Simulation summary

At the the mean of r2SCAN and BEEF-vdW level, O/W(110) at -3% strain shows an adsorption energy of atomic oxygen at 1/4 monolayer coverage of -4.01 eV, an O adsorption energy (θ = 1/4 → 1/2 ML) of -3.90 eV, a differential adsorption energy of oxygen on going from 1/2 to 1 monolayer of -3.42 eV, a work function at 1/4 ML relative to the clean surface of -0.03 eV, an O–surface stretching frequency at 1/4 ML of 524 cm-1 and an energy cost of switching the first and second atomic layers with O on the surface of 0.00 eV atom⁻¹.
According to r2SCAN (VASP), O* on the Ag(111)-supported Al monolayer has an adsorption energy of atomic oxygen at 1/4 monolayer coverage of -4.33 eV and an O–surface stretching frequency at 1/4 ML of 415 cm-1.